Calculated properties

* Y$_{4}$MgGa$_{3}$ [P4/mmm]: r2SCAN mean Bader atomic volume of yttrium 18.5 Å3, mean Bader atomic volume of magnesium 19.0 Å3, mean Bader atomic volume of gallium 31.8 Å3
* EuAg$_{2}$SnSe$_{4}$ [I222]: r²SCAN+rVV10 V$_{zz}$(Ag) -11.5 ×10²¹ V/m², EFG asymmetry parameter η at the Ag site 0.87, V$_{zz}$(Eu) -3.99 ×10²¹ V/m², EFG asymmetry parameter η at the Eu site 0.10, abs(C$_{Q}$) for Eu 87.2 MHz, highest ν$_{NQR}$(Eu) 26.1 MHz
* BaCuAl [P4/nmm]: r²SCAN+rVV10 unscreened free-carrier plasma energy ħω_p 3.98 eV, lowest bare plasma energy over all polarisations 2.07 eV, lowest plasmon frequency 9.52 eV, LSPR quality factor −ε′/ε″ (λ = 633 nm) 0.65, solar absorptance of an opaque sample 40 %, VLT (10 nm film) 42 %
* BaSr [Cmmm]: r2SCAN atomic volume 61.7 Å3/atom